Computed values

When spinel cadmium indium selenide is calculated with r²SCAN, the conduction-band effective mass is 0.08 m0. Experiment gives CdIn2Se4 (α, P-42m) an electron mass of 0.15 m_e (300 K, thermoelectric power).